Computed values

| Crystal | Symmetry | Theory | Remark | Energy of mixing from Nb2TiVO8 and Nb2TiVS8 in the Cmmm structure [meV/atom] |
|---|---|---|---|---|
| Nb2TiVS2O6 | Amm2 | MS0 | doubtful: it includes the strain energy of another functional's geometry | 117.7 |